* GeSi4C5 in Imm2: PET-OMat-S (machine-learned potential) lowest optical phonon at the zone centre (negative if imaginary) 190.5 cm⁻¹, mean lattice thermal conductivity at 300 K 153.8 W/(m K), mean lattice thermal conductivity at 300 K with a single isotope of each element 190.5 W/(m K)
* Ca₃AgGa₂ in P4/mmm, tetragonal: DFT (LDA) formation energy -0.47 eV per atom
* NbWMoC₃ in Cm, monoclinic: hybrid DFT (HSE06) (remark: doubtful: it includes the strain energy of another functional's geometry) formation energy -0.18 eV per atom
* ZrF₂ (zirconium difluoride) in R3m, rhombohedral: PET-MAD-S 1.6+D3(BJ) (machine-learned potential) highest zone-centre vibration of the computed cell 470.2 cm⁻¹